r2SCAN+rVV10 gives a surface O atom (bonded to Ga and Zn, and to Hf of the adsorbate; 0.7 Å below the adsorbate-free surface's top heavy atom) beside the adsorbed product of the step O-Hf(NEtMe)3* + H2O → O-Hf(NEtMe)2(OH)* + HNEtMe (earlier: Hf(NEtMe)4 binds at O-H and loses NEtMe as HNEtMe) on am-InGaZnO4 with a surface OH concentration of 6.9 per nm² (adsorbate coverage of 0.86 per nm²) (remark: one small patch, and a learned potential made the glass; the surface is metastable, as it has a lower form; the product may have lower forms) an O-Ga bond distance of 1.83 angstrom, an O-Zn bond distance of 1.88 angstrom and a r(O_surf–Hf_ads) of 2.17 angstrom.